First-principles data

[r2SCAN+rVV10//rev-vdW-DF2] reaction Ru(tmm)(CO)3* → Ru(CO)3* + tmm* on Ru(0001) precovered with 7.5 H per nm², 1.59 nm² cell, tmm: trimethylenemethane (remark: the same calculation in rev-vdW-DF2 missed its lab check on clean surfaces' barriers; DFT didn't follow the whole path): energy of the activated complex relative to the reactant in the gas phase = -3.25 eV
[r2SCAN+rVV10//rev-vdW-DF2] SiH4(a) → SiH3(a) + H(a) on the Mo(110) surface with a preadsorbed fluorine density of 10.7 atoms/nm², 1.12 nm² of surface per periodic cell (remark: the same calculation in rev-vdW-DF2 missed its lab check on clean surfaces' barriers; the layer has a lower arrangement that the search missed; the layer rearranges into a higher form than its reference, and a lower one may exist; the top lies below the separated reactants or products): energy of the activated complex relative to the reactant in the gas phase = -1.67 eV
[optB88-vdW//rev-vdW-DF2] *C2H4 → *CH2CH + *H on CH*-precovered Ir(111), 7.8 CH* nm⁻², 1.03 nm² of surface per periodic cell (remark: the same calculation in rev-vdW-DF2 missed its lab check on clean surfaces' barriers; any barrier to entering the layer is left out): energy of the activated complex relative to the reactant in the gas phase = -0.28 eV
[rev-vdW-DF2] the reaction SiHI3* → SiI3* + H* on Si-terminated tetragonal MoSi2(112) (remark: this method missed its lab check; further bonds break past the saddle): energy of the activated complex relative to the reactant in the gas phase = -0.57 eV
[r2SCAN+rVV10//rev-vdW-DF2] reaction Ni(iPr-amd)2* → Ni(CH3CH(CH3)NC(CH3)NC(CH3)CH3)(iPr-amd)* + H* on Al/Ni-terminated NiAl(110) precovered with 12.2 Al per nm², 1.64 nm² cell, iPr-amd: N,N'-diisopropylacetamidinate (remark: the same calculation in rev-vdW-DF2 missed its lab check on clean surfaces' barriers; the surface itself rearranges): energy of the activated complex relative to the reactant in the gas phase = -2.26 eV
[RPBE//rev-vdW-DF2] conversion of surface-bound SiH3OC(CH3)(CHC(CH3)(O)) to surface-bound SiH2OC(CH3)(CHC(CH3)(O)) plus one H adatom on the silicon-terminated (011) face of IrSi (b the shortest axis, c the longest) (remark: the saddle has no imaginary mode on a rigid slab; it probably has a faster way to split; the saddle is mainly another motion than the bond's breaking): energy of the activated complex relative to the reactant in the gas phase = -0.02 eV
[rev-vdW-DF2] reaction AlH3(N(CH3)3)* → AlH2(N(CH3)3)* + H* on Al/Sc-terminated Al3Sc(111) precovered with 6.9 Cl per nm², 1.16 nm² of surface per periodic cell (remark: this method missed its lab check on clean surfaces' barriers): energy of the activated complex relative to the reactant in the gas phase = -0.98 eV
[RPBE//rev-vdW-DF2] elementary step SiCl3F* + * → SiCl2F* + Cl* on CoSi2(111) with Si termination: energy of the activated complex relative to the reactant in the gas phase = 1.56 eV
[optB88-vdW//rev-vdW-DF2] the reaction HF* → F* + H* on Rh(111) precovered with 13.9 F per nm², 1.01 nm² cell (remark: the same calculation in rev-vdW-DF2 missed its lab check on clean surfaces' barriers; the top lies below the separated reactants or products): energy of the activated complex relative to the reactant in the gas phase = 2.25 eV, transition-state destabilization relative to the clean surface, both energies referenced to the gas (positive = less stable) = 1.88 eV
[RPBE//rev-vdW-DF2] *SiCl3OH → *SiCl3 + *OH on the Si-terminated (112) facet of tetragonal-phase WSi2 (remark: the saddle is mainly another motion than the bond's breaking): energy of the activated complex relative to the reactant in the gas phase = 0.93 eV
[optB88-vdW//rev-vdW-DF2] CH2NH* → CH2N* + H* on C49 TiSi2(021) (Si-terminated, a < c < b setting) (remark: the same calculation in rev-vdW-DF2 missed its lab check): energy of the activated complex relative to the reactant in the gas phase = -0.97 eV
[RPBE//rev-vdW-DF2] reaction Co(iPr-dad)2* → Co(CH3CH(CH3)NCHCNCH(CH3)CH3)(iPr-dad)* + H* on Co/Si-terminated CoSi(100) precovered with 20.5 Co per nm², 1.56 nm² cell, iPr-dad: 1,4-diisopropyl-1,4-diazabutadiene (remark: a structure isn't fully relaxed; may include the slab's own magnetism): energy of the activated complex relative to the reactant in the gas phase = 1.01 eV
[rev-vdW-DF2] the reaction SiHF3* → SiF3* + H* on Ru/Si-terminated CsCl-type RuSi(110) (remark: this method missed its lab check; the path may rise further; it probably has a faster way to split; only an estimate, as no saddle converged): energy of the activated complex relative to the reactant in the gas phase = -0.16 eV
[RPBE//rev-vdW-DF2] elementary step SiF3I* + * → SiF2I* + F* on NiSi2(111) with Si termination (remark: the path may rise further; only an estimate, as no saddle converged): energy of the activated complex relative to the reactant in the gas phase = 0.93 eV
[RPBE//rev-vdW-DF2] reaction Al(acac)(CH3)2* → Al(acac)(CH3)* + CH3* on Al/Ir-terminated IrAl(110), acac: acetylacetonate: energy of the activated complex relative to the reactant in the gas phase = 0.77 eV
[optB88-vdW//rev-vdW-DF2] reaction AlCpI2* → AlI2* + (Cp)* on Al/Co-terminated CoAl(110) (remark: the same calculation in rev-vdW-DF2 missed its lab check; the barrier may be far too high, as the path may not begin at the reactant's lowest pose; only an estimate, as no saddle converged): energy of the activated complex relative to the reactant in the gas phase = -3.21 eV
[r2SCAN+rVV10//rev-vdW-DF2] the reaction SiH3N(C(CH3)(NCH3))(CH3)* → SiH2N(C(CH3)(NCH3))(CH3)* + H* on Co(0001) (remark: the same calculation in rev-vdW-DF2 missed its lab check; it probably has a faster way to split; only an estimate, as no saddle converged; a reactant or product has no intact minimum): energy of the activated complex relative to the reactant in the gas phase = -0.41 eV
[rev-vdW-DF2] elementary step TaCl3* + * → TaCl2* + Cl* on TaSi2(10-12) with Si termination (remark: this method missed its lab check; the saddle is mainly another motion than the bond's breaking): energy of the activated complex relative to the reactant in the gas phase = -3.88 eV
[rev-vdW-DF2] the reaction Al(C2H5)3* → Al(C2H5)2* + C2H5* on Al-terminated θ-CuAl2(001) precovered with 21.9 Cu per nm², 1.46 nm² cell (remark: this method missed its lab check on clean surfaces' barriers; the layer has a lower arrangement that the search missed; the surface itself rearranges; counts from the reactant's rearranged layer; the layer is metastable): energy of the activated complex relative to the reactant in the gas phase = -1.53 eV, transition-state destabilization relative to the clean surface, both energies referenced to the gas (positive = less stable) = -0.46 eV
[RPBE//rev-vdW-DF2] conversion of surface-bound SiCl3OC(CH3)(CHC(CH3)(O)) to surface-bound SiCl2OC(CH3)(CHC(CH3)(O)) plus one Cl adatom on the silicon-terminated (011) face of PtSi (b the shortest axis, c the longest): energy of the activated complex relative to the reactant in the gas phase = 0.07 eV